Task: estimate the HSE06 on r2SCAN+rVV10 geometries result for strontium-doped Hf₀.₅Zr₀.₅O₂ in the polar Pca2_1 phase, Sr on 3.12% of cation sites with compensating V_O on 1.56% of O sites (polar-phase (111) in-plane lattice, ε_∥ = +3%, this phase in its lowest-energy epitaxial orientation, single quasirandom Zr₁₆Hf₁₅SrO₆₃ supercell) (remark: not checked against measurements).
Answer: highest filled level relative to the polar Pca21 film's (aligned at the anions) 0.00 eV and lowest empty level relative to the polar Pca21 film's (aligned at the anions) 0.00 eV

Task: estimate the HSE06 on r2SCAN+rVV10 geometries result for neodymium-doped ZrO₂ in the polar Pca2_1 phase, Nd on 6.25% of cation sites with compensating V_O on 1.56% of O sites (polar-phase (001) in-plane lattice, ε_∥ = +2%, this phase in its lowest-energy epitaxial orientation, single quasirandom Zr₃₀Nd₂O₆₃ supercell) (remark: not checked against measurements; 4f levels left out).
Answer: highest filled level relative to the polar Pca21 film's (aligned at the anions) -0.02 eV and lowest empty level relative to the polar Pca21 film's (aligned at the anions) 0.06 eV

Q: What does HSE06 on r2SCAN+rVV10 geometries give for polar orthorhombic (Pca21) ZrO2 with Ga on 6.25% of the cation sites and compensating vacancies on 1.56% of the O sites (clamped to the polar phase's (001) plane at 0% biaxial strain, in its own lowest orientation, one quasi-random Zr30Ga2O63 cell) (remark: not checked against measurements)?
A: The highest filled level relative to the polar Pca21 film's (aligned at the anions) is 0.00 eV and the lowest empty level relative to the polar Pca21 film's (aligned at the anions) is 0.00 eV.

Q: What does HSE06 on r2SCAN+rVV10 geometries give for monoclinic (P21/c) HfO2 with La on 6.25% of the cation sites and Ta on 6.25% of the cation sites (clamped to the polar phase's (001) plane at -2% biaxial strain, in its own lowest orientation, one quasi-random Hf28La2Ta2O64 cell) (remark: not checked against measurements)?
A: The highest filled level relative to the polar Pca21 film's (aligned at the anions) is -0.04 eV and the lowest empty level relative to the polar Pca21 film's (aligned at the anions) is -0.13 eV.

Task: estimate the HSE06 on r2SCAN+rVV10 geometries result for antipolar orthorhombic Pbca Hf₀.₅Zr₀.₅O₂ with an yttrium cation fraction of 12.5% and a compensating oxygen-vacancy concentration of 3.12% of O sites (polar-phase (001) in-plane lattice, ε_∥ = +2%, this phase in its lowest-energy epitaxial orientation, single quasirandom Hf₁₄Zr₁₄Y₄O₆₂ supercell) (remark: not checked against measurements).
Answer: highest filled level relative to the polar Pca21 film's (aligned at the anions) -0.06 eV and lowest empty level relative to the polar Pca21 film's (aligned at the anions) 0.05 eV

Task: estimate the HSE06 on r2SCAN+rVV10 geometries result for polar orthorhombic (Pca21) HfO2 with Y on 6.25% of the cation sites and compensating vacancies on 1.56% of the O sites (clamped to the polar phase's (001) plane at +3% biaxial strain, in its own lowest orientation, one quasi-random Hf30Y2O63 cell) (remark: not checked against measurements).
Answer: highest filled level relative to the polar Pca21 film's (aligned at the anions) -0.03 eV and lowest empty level relative to the polar Pca21 film's (aligned at the anions) 0.05 eV

Task: estimate the HSE06 on r2SCAN+rVV10 geometries result for antipolar orthorhombic (Pbca) HfO₂ co-doped with 6.25 cat.% Y and 6.25 cat.% Nb (polar-phase (001) in-plane lattice, ε_∥ = +2%, this phase in its lowest-energy epitaxial orientation, single quasirandom Hf₂₈Y₂Nb₂O₆₄ supercell) (remark: not checked against measurements).
Answer: highest filled level relative to the polar Pca21 film's (aligned at the anions) -0.05 eV and lowest empty level relative to the polar Pca21 film's (aligned at the anions) -0.14 eV

Task: estimate the HSE06 on r2SCAN+rVV10 geometries result for tetragonal (P42/nmc) Hf0.5Zr0.5O2 with Zn on 3.12% of the cation sites and compensating vacancies on 1.56% of the O sites (clamped to the polar phase's (001) plane at 0% biaxial strain, in its own lowest orientation, one quasi-random Zr16Hf15ZnO63 cell) (remark: not checked against measurements).
Answer: highest filled level relative to the polar Pca21 film's (aligned at the anions) -0.18 eV and lowest empty level relative to the polar Pca21 film's (aligned at the anions) 0.34 eV

Task: estimate the HSE06 on r2SCAN+rVV10 geometries result for zinc-doped ZrO₂ in the polar Pca2_1 phase, Zn on 3.12% of cation sites with compensating V_O on 1.56% of O sites (polar-phase (001) in-plane lattice, ε_∥ = +2%, this phase in its lowest-energy epitaxial orientation, single quasirandom Zr₃₁ZnO₆₃ supercell) (remark: not checked against measurements).
Answer: highest filled level relative to the polar Pca21 film's (aligned at the anions) -0.04 eV and lowest empty level relative to the polar Pca21 film's (aligned at the anions) 0.02 eV

Q: What does HSE06 on r2SCAN+rVV10 geometries give for monoclinic Hf₀.₅Zr₀.₅O₂ (P21/c) with uncompensated O vacancies on 1.56% of O sites (polar-phase (001) in-plane lattice, ε_∥ = +2%, this phase in its lowest-energy epitaxial orientation, single quasirandom Hf₁₆Zr₁₆O₆₃ supercell) (remark: not checked against measurements)?
A: The highest filled level relative to the polar Pca21 film's (aligned at the anions) is -0.09 eV and the lowest empty level relative to the polar Pca21 film's (aligned at the anions) is 0.01 eV.

Q: What does HSE06 on r2SCAN+rVV10 geometries give for centrosymmetric orthorhombic (Pbcn) HfO₂ with La dopants on 6.25% and Nb dopants on 6.25% of the metal sites (polar-phase (001) in-plane lattice, ε_∥ = 0%, this phase in its lowest-energy epitaxial orientation, single quasirandom Hf₂₈La₂Nb₂O₆₄ supercell) (remark: not checked against measurements)?
A: The highest filled level relative to the polar Pca21 film's (aligned at the anions) is -0.30 eV and the lowest empty level relative to the polar Pca21 film's (aligned at the anions) is 0.13 eV.

Q: What does HSE06 on r2SCAN+rVV10 geometries give for scandium-doped HfO₂ in the polar Pca2_1 phase, Sc on 6.25% of cation sites with compensating V_O on 1.56% of O sites (polar-phase (001) in-plane lattice, ε_∥ = +3%, this phase in its lowest-energy epitaxial orientation, single quasirandom Hf₃₀Sc₂O₆₃ supercell) (remark: not checked against measurements)?
A: The highest filled level relative to the polar Pca21 film's (aligned at the anions) is -0.01 eV and the lowest empty level relative to the polar Pca21 film's (aligned at the anions) is 0.04 eV.